Simulation summary

[DFT-r2SCAN] vacant O site near the interface of amorphous Al2O3 on bixbyite-phase In2O3(001), 0.1 Å into the amorphous Al2O3 from interface 1, at a site bonded to 2 Al + 2 In (remark: one site in one model; one charge is only metastable; a nearby site is lower; a lower state of another sort isn't counted; includes a wider rearrangement of the stack; not converged with the cell's size; a lower structure may be missing; the same calculation in HSE06 missed its lab check): transition level above valence band of bixbyite In2O3 (+2/+1) = 2.08 eV, transition level above valence band of bixbyite In2O3 (+2/0) = 1.96 eV